Formula & Symmetry & System & Method & Result \\
\hline
HfC & P63mc & - & PET-MAD-S 1.6 (machine-learned potential) & cell volume per atom 14.8 Å³/atom \\
RuRh & R$\bar{3}$m & -0.75% biaxial strain in the (11-20) plane & r2SCAN & avg. Fermi velocity v$_F$ 6.377 10⁵ m/s; strain energy E$_s$ 3.513 meV atom⁻¹; avg. in-plane stress (+ = tension) -5.150 GPa \\
orthorhombic magnesium silicon nitride & Pna2$_1$ & +2% biaxial strain in the (010) plane, other dimensions held & PBEsol & softest optical mode frequency at q = 0 (negative if unstable) 208.6 1/cm; orientationally averaged electronic relative permittivity ε$_r$,∞ 4.484 \\
ErTlTe$_2$ & R$\bar{3}$m & - & MACE-MPA-0 (machine-learned potential) & cell volume per atom 34.8 Å³/atom \\